Computed values

rocksalt ZnO with 1 Zn replaced by Be in a supercell of 16 formula units, stress-free, space group R3m
functional: DFT-PBEsol
remark: not checked against measurements
minimum Γ-point optical phonon wavenumber (32-atom cell, without LO/TO splitting): 78 cm-1
highest long-wavelength optical phonon frequency (32-atom cell, no longitudinal-transverse splitting): 742 cm-1

rutile TiO$_{2}$/HfO$_{2}$ (100) superlattice, 7 and 1 cation planes in turn, stress-free, space group P2
functional: DFT-PBEsol
remark: not checked against measurements; the rutile cell can't hold a distortion that may lower it
minimum Γ-point optical phonon wavenumber (48-atom cell, without LO/TO splitting): 57 cm-1
highest long-wavelength optical phonon frequency (48-atom cell, no longitudinal-transverse splitting): 817 cm-1